Computed values

## Cd4 In1 Li8 Sb1 Sn2 Te16 in P-4m2
r2SCAN+rVV10 results
atomic volume: 32.3 Å^3/atom

## Ge1 O2 in I4/m, interstitial silver atom
r2SCAN results
ΔV on adding one Ag atom: 8.8 Å3
net spin moment change of the simulation cell after inserting one silver atom: 0.00 μ_B

## Cs3 Lu2 Sc7 Te12 in C2/m
r2SCAN+rVV10 results
shear modulus G: 25 GPa
Young modulus: 64 GPa

## Pd1 Si1 Zr1 in Pnma
r2SCAN results
shear modulus G: 98 GPa
Young modulus: 247 GPa

## chalcopyrite GaAlP2
r2SCAN results
total magnetic moment per atom: 0.00 μB/atom

## Cu2 Se3 Si1 Te1 Zn1 in Cm
r2SCAN results
total magnetic moment per atom: 0.00 μB/atom

## BaAgScTe3 in Cmcm, neutral Ag vacancy
r2SCAN+rVV10 results
net moment change per monovacancy (ΔM_vac): 0.00 μ_B

## Cu4 Pd2 Pt1 in R-3m, (0001) facet
PET-MAD, on structures that it relaxed and DFT didn't results
remark: on (0001), with the saddle 0.01 eV below the gas
H2 dissociation barrier starting from the gas-phase molecule, with energies and relaxed structures from a machine-learned interatomic potential: 0.00 eV

## C3 N10 Sc6 in C2/m
r2SCAN results
compression modulus: 142 GPa

## Fe2 O9 Y4 in P21/c, (11-1) facet
r2SCAN results
ionization potential (IP): 5.22 eV

## Ga1 Si3 Ta5 in Pnma, (121) facet
r2SCAN results
work function Φ: 4.43 eV

## Ga2 Rh3 Ti1 in P-3m1
r2SCAN results
atomic volume: 13.9 Å^3/atom

## double perovskite Ca3TeO6, (10-2) facet
r2SCAN results
ionization potential (IP): 4.93 eV

## Sr3Al10Si2 in I4/mmm, (101) surface
r2SCAN results
work function Φ: 3.47 eV

## B2 O6 V1 Zr1 in R-3, (01-12) facet, on: cation
r2SCAN results
adsorption energy of H2O at a cation site: -1.18 eV
E_ads(CO) − E_ads(H2O) on a metal or metalloid ion: 0.16 eV

## HfGeSe3 in R-3
r2SCAN+rVV10 results
calculated band gap: 0.66 eV

## KNaCa2Gd4Al2Ti2O16 in Cmm2
r2SCAN results
remark: the magnetic order is undecided
maximum local magnetic moment: 6.85 μ_B
magnetization: 0.00 T
min(E_non-FM) − E_FM: -2 meV per magnetic atom

## NaGdIn11Al3F24 in Cmmm
r2SCAN results
calculated density: 4.81 g cm⁻³
decomposition energy (negative if stable): 168 meV atom⁻¹
atomization energy per atom: 4.19 eV atom⁻¹

## Ge4 Ni17 Si3 Ti6 in I4mm, neutral missing nickel atom
r2SCAN results
net moment change per monovacancy (ΔM_vac): 0.00 μ_B

## B3 C2 Ir1 Ti4 in P-3m1
r2SCAN results
E_f: -0.95 eV atom⁻¹

## Ir4Si3Te in P21/c
r2SCAN results
compression modulus: 66 GPa

## N2 Sc2 Zr1 in P-3m1, (10-11) facet
r2SCAN+rVV10 results
surface formation energy: 1.93 J/m²

## Au3 Hf4 Pb7 Pt7 Sc3 Sn3 Th3 in R3m
r2SCAN+rVV10 results
compression modulus: 120 GPa

## Ba1 O6 Pb2 Sr1 in Pmn21
r2SCAN results
shear modulus G: 55 GPa
Young modulus: 144 GPa